Simulation summary

With scalar-relativistic LDA, we obtain for the Si + Xe system (two neutral atoms in free space) (lowest state found, referenced to the free atoms) (remark: not checked against measurements) an interaction energy ΔE_int at 2 Å of 2.929 eV, an interaction energy ΔE_int at 2.2 Å of 0.941 eV, an interaction energy ΔE_int at 2.4 Å of 0.047 eV, an interaction energy ΔE_int at 2.6 Å of -0.315 eV and an interaction energy ΔE_int at 2.8 Å of -0.421 eV.

Calculations on an isolated pair of neutral F and Sc atoms (lowest electronic state found, relative to the separate atoms) with scalar-relativistic CCSD(T) (remark: not checked against measurements) yield an interaction energy ΔE_int at 0.9 Å of 48.11 eV, an interaction energy ΔE_int at 1 Å of 28.57 eV, an interaction energy ΔE_int at 1.1 Å of 15.98 eV, an interaction energy ΔE_int at 1.2 Å of 7.435 eV, an interaction energy ΔE_int at 1.3 Å of 1.688 eV and an interaction energy ΔE_int at 1.4 Å of -2.005 eV.

With scalar-relativistic ωB97M-V, we obtain for the Mg + W system (two neutral atoms in free space) (lowest state found, referenced to the free atoms) (remark: not checked against measurements; lacks spin-orbit coupling, which matters here) an interaction energy ΔE_int at 0.9 Å of 165.3 eV, an interaction energy ΔE_int at 1 Å of 108.9 eV, an interaction energy ΔE_int at 1.1 Å of 72.46 eV, an interaction energy ΔE_int at 1.2 Å of 47.73 eV, an interaction energy ΔE_int at 1.3 Å of 31.79 eV and an interaction energy ΔE_int at 1.4 Å of 21.68 eV.

With scalar-relativistic Hartree-Fock, we obtain for the H + Mo system (two neutral atoms in free space) (lowest state found, referenced to the free atoms) (remark: not checked against measurements) an interaction energy ΔE_int at 1.2 Å of 2.547 eV, an interaction energy ΔE_int at 1.3 Å of 0.954 eV and an interaction energy ΔE_int at 1.4 Å of -0.074 eV.

Calculations on the Ru + Sn system (two neutral atoms in free space) (lowest state found, referenced to the free atoms) with scalar-relativistic MP2 (remark: not checked against measurements) yield an interaction energy ΔE_int at 1 Å of 242.8 eV, an interaction energy ΔE_int at 1.1 Å of 158.2 eV, an interaction energy ΔE_int at 1.2 Å of 102.7 eV, an interaction energy ΔE_int at 1.3 Å of 65.90 eV, an interaction energy ΔE_int at 1.4 Å of 40.88 eV and an interaction energy ΔE_int at 1.5 Å of 26.75 eV.

With scalar-relativistic MP2, we obtain for the B + Cl system (two neutral atoms in free space) (lowest state found, referenced to the free atoms) (remark: not checked against measurements) an interaction energy ΔE_int at 1.3 Å of -1.276 eV and an interaction energy ΔE_int at 1.4 Å of -3.540 eV.

Calculations on the Nb + Hf system (two neutral atoms in free space) (lowest state found, referenced to the free atoms) with scalar-relativistic ωB97M-V (remark: not checked against measurements) yield an interaction energy ΔE_int at 0.35 Å of 9915.5 eV, an interaction energy ΔE_int at 0.4 Å of 6794.8 eV, an interaction energy ΔE_int at 0.45 Å of 4770.5 eV, an interaction energy ΔE_int at 0.5 Å of 3365.8 eV, an interaction energy ΔE_int at 0.6 Å of 1756.0 eV and an interaction energy ΔE_int at 0.7 Å of 993.4 eV.

Calculations on the C + Ni system (two neutral atoms in free space) (lowest state found, referenced to the free atoms) with scalar-relativistic PBE0 (remark: not checked against measurements) yield an interaction energy ΔE_int at 0.35 Å of 944.7 eV, an interaction energy ΔE_int at 0.4 Å of 675.8 eV, an interaction energy ΔE_int at 0.45 Å of 488.2 eV, an interaction energy ΔE_int at 0.5 Å of 351.8 eV, an interaction energy ΔE_int at 0.6 Å of 179.6 eV and an interaction energy ΔE_int at 0.7 Å of 93.82 eV.

Calculations on the Co + Rh system (two neutral atoms in free space) (lowest state found, referenced to the free atoms) with scalar-relativistic ωB97M-V (remark: not checked against measurements) yield an interaction energy ΔE_int at 0.7 Å of 548.4 eV, an interaction energy ΔE_int at 0.8 Å of 311.0 eV, an interaction energy ΔE_int at 0.9 Å of 183.4 eV, an interaction energy ΔE_int at 1 Å of 110.3 eV, an interaction energy ΔE_int at 1.1 Å of 66.68 eV and an interaction energy ΔE_int at 1.2 Å of 40.16 eV.

With scalar-relativistic LDA, we obtain for an isolated pair of neutral Na and Cd atoms (lowest electronic state found, relative to the separate atoms) (remark: not checked against measurements) an interaction energy ΔE_int at 3 Å of -0.251 eV.

With scalar-relativistic ωB97M-V, we obtain for the Mg + Ru system (two neutral atoms in free space) (lowest state found, referenced to the free atoms) (remark: not checked against measurements) an interaction energy ΔE_int at 0.2 Å of 9739.3 eV, an interaction energy ΔE_int at 0.25 Å of 5977.9 eV, an interaction energy ΔE_int at 0.3 Å of 3900.5 eV, an interaction energy ΔE_int at 0.35 Å of 2690.9 eV, an interaction energy ΔE_int at 0.4 Å of 1936.0 eV and an interaction energy ΔE_int at 0.45 Å of 1409.4 eV.

Calculations on the Zr + Xe system (two neutral atoms in free space) (lowest state found, referenced to the free atoms) with scalar-relativistic Hartree-Fock (remark: not checked against measurements) yield an interaction energy ΔE_int at 0.8 Å of 644.3 eV, an interaction energy ΔE_int at 0.9 Å of 417.4 eV, an interaction energy ΔE_int at 1 Å of 282.8 eV, an interaction energy ΔE_int at 1.1 Å of 196.3 eV, an interaction energy ΔE_int at 1.2 Å of 137.9 eV and an interaction energy ΔE_int at 1.3 Å of 97.74 eV.